CuNpOSb (P4/nmm) / DFT-PBEsol / mean atomic volume: 17.0 Å3/atom
Hg2Pt2Ga (Immm) / mBEEF / mean density of states in a window of roughly ±0.2 eV centred on EF: 0.343 states/eV per atom
chalcopyrite MgP2Si, -3% uniaxial strain along [110] / DFT-PBEsol / CBM effective mass: 0.34 m_0
InSb3Sn2 (Cmcm) / hybrid DFT (HSE06) / mean density of states in a window of roughly ±0.4 eV centred on EF: 0.413 states/eV per atom
Fe3RuZn4 (P4/mmm) / DFT-PBEsol / lowest q = 0 optical phonon frequency ν_opt (minus sign if imaginary): 96.99 cm⁻¹
AgLaO4Ti (P4/nmm), at 3 GPa / hybrid DFT (HSE06) / ΔV/V0: -2.144 %
Mn2Ni3Zn (P-3m1) / BEEF-vdW / mean atomic volume: 12.5 Å3/atom
FI3Sn (Pnma), at 4.5 GPa / rVV10 / mean atomic volume: 29.9 Å3/atom
Al4GaN5 (I-4m2) / DFT (r2SCAN) / Debye temperature (elastic): 868.7 K
AgF6Mn (R-3), on the lattice of ReAgF6 / DFT (r2SCAN) / magnetization M: 0.38 Bohr magnetons per atom
PbPtU (P-62m) / PET-OMat-S (machine-learned potential) / mean atomic volume: 23.4 Å3/atom
Br4Cl2LiRbTe (C2) / DFT (LDA) (remark: doubtful) / hole effective mass mh* harmonically averaged over directions: 5.694 m_0
Cr5Ga2Ti (P-4m2), -1.5% uniaxial strain along [100] / PET-OMat-S (machine-learned potential) / mean atomic volume: 12.6 Å3/atom
RuCoSi (P4/nmm) / PBEsol+SOC / mean density of states in a window of roughly ±0.2 eV centred on EF: 1.266 states/eV per atom / largest single-site spin moment (m_max): 0.276 Bohr magnetons / maximum magnitude of the site-projected orbital moment: 0.012 Bohr magnetons
BaO6PbSn2 (R32) / SevenNet-l3i5 (machine-learned potential) (remark: without LO-TO splitting) / ω_max(Γ): 684 cm⁻¹
BaTi2O5 (Pnma), -0.8% uniaxial strain along [010] / DFT (r2SCAN) / elastic strain energy: 0.486 meV per atom / uniaxial tensile stress (negative in compression): -1.353 GPa
AgBiNi3Pd3 (Amm2), spins ferromagnetic / hybrid DFT (HSE06) / mean density of states in a window of roughly ±0.4 eV centred on EF: 0.308 states/eV per atom / spin polarisation near the Fermi level: -4.28 % / largest single-site spin moment (m_max): 0.971 Bohr magnetons
TaTiW2 (P4/mmm) / optB86b-vdW / mean density of states in a window of roughly ±0.4 eV centred on EF: 1.179 states/eV per atom
HfTiZr4Si4 (P4/m) / PET-OMat-S (machine-learned potential) / C44: 106.8 GPa / polycrystalline Poisson's ratio ν (Hill average): 0.242 / aggregate compressional wave velocity VP: 6.196 km/s / aggregate shear-wave velocity VS: 3.617 km/s / Debye temperature (elastic): 454.4 K
PtB (I4/mmm), +5.4% shear strain between [110] and [001] / hybrid DFT (HSE06) / mean density of states in a window of roughly ±0.2 eV centred on EF: 0.073 states/eV per atom
C3MoTaTi2 (P-1), P-1 order with 80% unlike pairs / BEEF-vdW (remark: doubtful: it includes the strain energy of another functional's geometry) / formation energy: -0.64 eV per atom
B2GaIn4P7 (Imm2), +1% biaxial strain in the (010) plane / DFT-PBEsol / threshold energy for strong absorption (10 per micrometer): 1.968 eV / 589 nm reflectivity: 40.03 % / real refractive index (589 nm): 4.343 / extinction coefficient k at 589 nm: 0.649 / real refractive index (193 nm): 1.211 / extinction coefficient k at 193 nm: 2.563
Ga3Al5N7Sb (P3m1) / DFT-PBEsol / mean atomic volume: 12.6 Å3/atom
Co2PdGeSi2 (P4/mmm) / MACE-MPA-0 (machine-learned potential) (remark: doubtful: it relaxed to a cell whose proportions differ from the given one's by over 8%) / formation energy: -0.24 eV per atom
Fe2SiZn (P4/mmm), +3% uniaxial strain along [001] / DFT-PBEsol / mean atomic volume: 11.1 Å3/atom
Lu2Nb2SiO9 (C2/m) / SevenNet-0 (machine-learned potential) (remark: without LO-TO splitting) / ω_max(Γ): 1034 cm⁻¹
AlAs4Ga6N3 (R3m) / DFT-PBEsol / mean density of states in a window of roughly ±0.4 eV centred on EF: 0.100 states/eV per atom
HfTi5Si4 (P4/m) / DFT (LDA) (remark: doubtful: it includes the strain energy of another functional's geometry) / formation energy: -0.81 eV per atom
W2Ru5Pt (Amm2) / hybrid DFT (HSE06) / formation energy: -0.22 eV per atom
beta-SnSe (Cmcm), -1.5% biaxial strain in the (001) plane / r²SCAN+rVV10 (remark: doubtful: the gap is so narrow that the bands may be inverted) / CBM effective mass: 0.18 m_0
BaGd2Se3 (C2/m) / DFT-PBEsol / unit cell dimension a: 7.267 Å / lattice parameter b: 4.185 Å / unit-cell edge length c: 10.60 Å / crystallographic density Dx: 7.096 g/cm³ / average nearest-neighbor distance ⟨dNN⟩: 2.952 Å / conventional-cell β: 90.06 degrees
SiTaTi (I4/mmm) / GAM / mean density of states in a window of roughly ±0.2 eV centred on EF: 0.455 states/eV per atom